Computed values

| crystal | symmetry | case | theory | result |
|---|---|---|---|---|
| SrPd4CuIn2 | R-3m | - | r2SCAN | volume 19.4 Å3/atom |
| LaGaOS2 | Pca21 | - | r2SCAN | CBM effective mass 1.90 m0 |
| HfZr2NiRh2In3 | Amm2 | - | r2SCAN | mean Bader charge on hafnium atoms 1.60 e; mean Bader charge on zirconium atoms 1.56 e; mean Bader charge on nickel atoms -0.87 e; mean Bader charge on rhodium atoms -1.67 e; mean Bader charge on indium atoms -0.17 e |
| Nb6NiAs2 | P-62m | - | r2SCAN | real relative permittivity (n² − k²) at 633 nm 2.4; imaginary permittivity ε″ at 633 nm 27 |
| Pt12ZnSn3 | P4/mmm | - | r2SCAN | reflectivity at 450 nm 61 %; reflectivity at 550 nm 63 %; reflectivity at 633 nm 63 %; reflectivity at 650 nm 63 % |
| C6H6F4N4O8 | P21/c | - | r2SCAN+rVV10 | average volume of carbon atoms by Bader partitioning 5.0 Å³; average volume of hydrogen atoms by Bader partitioning 4.3 Å³; average volume of oxygen atoms by Bader partitioning 15.0 Å³; average volume of nitrogen atoms by Bader partitioning 9.3 Å³; average volume of fluorine atoms by Bader partitioning 14.2 Å³ |
| Y10Ge3Sb3 | P-62m | Sb-121 Moessbauer spectrometry | r2SCAN | Sb Mössbauer isomer shift with respect to InSb 1.66 mm/s; Sb quadrupole coupling constant -3.99 mm/s; EFG Vzz (Sb) 9.11 ×10²¹ V/m²; Sb-site field-gradient asymmetry parameter 0.22 |
| Li3La2NpS6 | C2/m | - | r2SCAN | energy above the hull (EAH) 52 meV/atom; atomization energy per atom 4.91 eV atom⁻¹; crystallographic density Dx 4.42 g cm⁻³; formation energy with SOC -2.008 eV atom⁻¹ |
| Y2Rh2Al3 | C2/m | - | r2SCAN | reflectivity at 450 nm 45 %; reflectivity at 550 nm 48 %; reflectivity at 633 nm 55 %; reflectivity at 650 nm 56 % |
| La2Ni4BiSb3 | P-4m2 | - | r2SCAN | reflectivity at 450 nm 41 %; reflectivity at 550 nm 48 %; reflectivity at 633 nm 50 %; reflectivity at 650 nm 50 % |
| Ca2CrRuO6 | C2/m | - | r2SCAN+U | magnitude of CQ(Cr) 1.09 MHz; highest NQR transition frequency for Cr 0.615 MHz; EFG Vzz (Ru) -0.44 ×10²¹ V/m²; Ru-site field-gradient asymmetry parameter 0.24; magnitude of CQ(Ru) 4.93 MHz; highest NQR transition frequency for Ru 1.46 MHz |
| K3NaAm2O6 | C2/c | - | r2SCAN | energy above the hull (EAH) 0.0 meV/atom; atomization energy per atom 4.47 eV atom⁻¹; crystallographic density Dx 6.17 g cm⁻³; formation energy with SOC -2.430 eV atom⁻¹ |
| half-Heusler ScPtSb | - | - | r2SCAN+SOC | energy separation between the VBM and the split-off band 0.65 eV; hole-band spin splitting 0.00 meV; CB spin splitting 15 meV; linear spin-splitting coefficient of the conduction band 0.26 eV Å |
| BaSrCuSi3 | Fmmm | - | r2SCAN | real relative permittivity (n² − k²) at 633 nm 8.5; imaginary permittivity ε″ at 633 nm 9.9 |
| body-centered cubic mercury | - | - | r2SCAN | real relative permittivity (n² − k²) at 633 nm 13; imaginary permittivity ε″ at 633 nm 28 |
| KNa2YBr6 | R3 | - | r2SCAN+rVV10 | VB1–VB2 splitting 0.00 eV |
| NaInGeS3 | P21/m | - | r2SCAN+rVV10 | CBM effective mass 0.41 m0 |
| YCo9Al2 | P4/mbm | - | r2SCAN | ωp 3.53 eV; RMS Fermi velocity 2.52 ×10⁵ m/s; product of resistivity and mean free path 14.7 ×10⁻¹⁶ Ω m²; min. plasma freq. 2.96 eV; ωp,max 3.78 eV; ρ × λ (best axis) 13.1 ×10⁻¹⁶ Ω m² |
| Zr5MoRh4 | P4/mmm | - | r2SCAN | average volume of zirconium atoms by Bader partitioning 13.8 Å³; average volume of molybdenum atoms by Bader partitioning 21.8 Å³; average volume of rhodium atoms by Bader partitioning 21.9 Å³ |
| Fe4Co | I4/mmm | - | r2SCAN | single-crystal elastic constant C11 276 GPa; single-crystal elastic constant C12 157 GPa; single-crystal elastic constant C13 144 GPa; single-crystal elastic constant C33 261 GPa; single-crystal elastic constant C44 126 GPa; single-crystal elastic constant C66 123 GPa |
| ScHfGe4 | Amm2 | - | r2SCAN | Sc 3d PDOS per atom integrated over occupied states 2.0; band center ε_3d − EF of occupied Sc states -2.11 eV; Hf 5d PDOS per atom integrated over occupied states 3.2; band center ε_5d − EF of occupied Hf states -2.82 eV; Ge 4s PDOS per atom integrated over occupied states 1.4; band center ε_4s − EF of occupied Ge states -8.66 eV |
| Sr2NAt | R-3m | - | HSE06 | calculated min. direct gap 2.55 eV; calculated band gap with SOC 1.84 eV; calculated direct band gap with SOC 1.84 eV |
| nickel germanide | C2/m | - | r2SCAN | E_form -0.22 eV atom⁻¹ |
| YPd4AuAl2 | I4/mmm | - | r2SCAN | K0 145 GPa |